DFT results

* low-density a-InGaZnO4 model with ρ = 4.75 g·cm⁻³, O atom (bonded to 1 In, 1 Ga and 1 Zn at 1.80 to 2.13 Å), defect-free, quenched sample 7: LAK on r2SCAN geometries (remark: such values missed their lab check; a learned potential made the glass) ¹⁷O C_Q -4.50 MHz